Calculated properties

With r²SCAN+rVV10, we obtain for a Pca2_1 Hf0.5Zr0.5O2 (010) slab in vacuum (6 cation layers) (c is the polar axis, cation planes alternate between Hf and Zr, top and bottom surfaces each carry 1 excess O as peroxide per cell (27 Å²)) (remark: not checked against measurements) a mean bond length of O bound to 2 cations (at the face with the higher vacuum level) of 2.03 Å, a mean Bader charge of O bound to 2 cations (at the face with the higher vacuum level) of -1.25 e, a mean bond length of O bound to 3 cations (at the face with the higher vacuum level) of 2.12 Å, a mean Bader charge of O bound to 3 cations (at the face with the higher vacuum level) of -1.32 e, a mean bond length of O bound to 4 cations (at the face with the higher vacuum level) of 2.21 Å and a mean Bader charge of O bound to 4 cations (at the face with the higher vacuum level) of -1.34 e. Calculations on a free-standing (-111) slab of monoclinic (P21/c) ZrO2 with 10 cation layers (adsorbate-free) with r²SCAN+rVV10 (remark: not checked against measurements) yield a mean bond length of O bound to 2 cations (at the surface) of 1.98 Å, a mean Bader charge of O bound to 2 cations (at the surface) of -1.21 e, a mean bond length of O bound to 3 cations (at the surface) of 2.15 Å, a mean Bader charge of O bound to 3 cations (at the surface) of -1.34 e, a mean bond length of O bound to 4 cations (at the surface) of 2.20 Å and a mean Bader charge of O bound to 4 cations (at the surface) of -1.36 e.